Simulation summary

At the LDA level, Au₂CuSn₃ intermetallic (Cmc2₁, No. 36) shows a heat of formation of -0.16 eV per atom. According to HSE06, MgCd₂SSe₂ (Imm2, No. 44) (-1.2% biaxial strain in the (001) plane, indexed on the ordered cell) has a calculated largest gap near E_F of 2.181 eV and a calculated E_gap (HOMO-LUMO) of 2.181 eV. According to PBE, the (100) surface plane of calcium magnesium hydride (CaMgH₄) (P2₁/m, No. 11) (11.5 Å thick film) has an ionization potential (IP) of 5.82 eV. According to PET-OMat-S (machine-learned potential), MnFeTa2O8 (Cm) has an atomic volume of 13.2 Å3/atom. At the PBEsol+D3(BJ) level, sinoite (disilicon dinitride oxide) (remark: doubtful: it includes the strain energy of another functional's geometry) shows a heat of formation of -1.83 eV per atom. In experiments on Si2N2O (Cmc21), the formation enthalpy is -925 kJ/mol, or -1.917 eV/atom (sinoite, 298.15 K). At the PBEsol level, platinum nickel germanide (PtNiGe) (I4̄m2, No. 119) shows a DOS within ~0.2 eV of E_F of 0.328 states/eV per atom and an avg. Fermi velocity v_F of 8.195 10⁵ m/s. At the PBEsol level, the (100) surface plane of Ti₃CN₂ (C2/m, No. 12) (13.5 Å thick film) shows a γ_surf of 3.55 J m⁻². According to HSE06, the (110) surface plane of mercury telluride (F4̄3m, No. 216) (9.2 Å thick film) has an E_vac − E_CBM of 4.04 eV. Experimentally, HgTe (F-43m) has an electron affinity of 5.5 eV. According to r2SCAN, CsKAgInCl6 (F-43m) has a CBM effective mass of 0.30 mₑ. According to PBE, the (112̄0) surface plane of B₃P₂Sb (P3m1, No. 156) (5.1 Å thick film) has a calculated band gap of 0.00 eV. At the MACE-MPA-0 (machine-learned potential) level, Li₃Mg₂ intermetallic (C2/m, No. 12) shows an atomic volume of 20.8 Å3/atom. According to PBE, yttrium scandium tantalum oxide (YScTa₂O₈) (P2, No. 3) has an isotropic shear modulus μ (Hill approximation) of 55.95 GPa, a Young's modulus E in the Hill approximation of 149.1 GPa and a Poisson's ratio from the Hill-averaged bulk and shear moduli of 0.333. At the LAK level, a cadmium-on-aluminum substitution (site 2 of 5) in ordered W₀.₅Mo₀.₅Al₅ (P312, No. 149) (1 of 30 replaced) (remark: doubtful: it includes the strain energy of another functional's geometry) shows a ΔE_sub of 1.92 eV. According to PBE, neutral antisite cobalt on the iron sublattice (next to 4 B, 4 Co and 7 Fe) in iron cobalt boride (Fe₃CoB₂) (Fmm2, No. 42) (36 atoms per supercell) has a DOS within ~0.4 eV of E_F of 0.797 states/eV per atom, a spin polarization P close to the Fermi level of -22.57 %, a total magnetization of the cell of 38.22 μ_B and a maximum local spin moment of 2.000 μ_B. At the LDA level, the (101) surface plane of Ba-122 (Ba122) (11.4 Å thick film) (remark: doubtful) shows a DOS within ~0.2 eV of E_F of 1.211 states/eV per atom. According to PBE, GeSi₃C₃Sn (Pm, No. 6) has a heat of formation of 0.31 eV per atom. According to rev-vdW-DF2, a 2D sheet of germanium carbide (P6̄m2, No. 187) (1 ML) has a cleavage energy E_cl of 0.33 J m⁻². At the PBEsol level, In2Ga2PAs3 (Pmm2) (remark: doubtful: the smearing may have much effect on the result) shows a θ_D from elastic constants of 288.6 K. At the PW91 level, the (112̄0) surface plane of ordered Hg₀.₅Zn₀.₅Se (P3m1, No. 156) (8.3 Å thick film) shows an ionization potential (IP) of 5.67 eV. At the LAK level, the (010) surface plane of calcium magnesium fluoride (CaMgF₄) (Cmmm, No. 65) (10.7 Å thick film) shows an ionization potential (IP) of 8.52 eV. At the MACE-MPA-0 (machine-learned potential) level, a neutral missing nitrogen atom in scandium titanium nitride (ScTiN₂) (R3̄m, No. 166) (relative to the pure elements, supercell of 28 atoms) shows a formation enthalpy of 3.59 eV. According to PET-OMat-S (machine-learned potential), Ti₄CN₃ (P4/mmm, No. 123) has a heat of formation of -1.58 eV per atom. At the PBEsol level, a 2D sheet of germanium disulfide shows a lattice parameter a of 3.461 Å and a z_max − z_min of the atomic positions of 2.852 Å. According to PBE, neutral antisite tellurium on the bismuth sublattice in a sheet of GeBi₂Te₄ (relative to the pure elements, supercell of 28 atoms) has a formation enthalpy of 1.32 eV.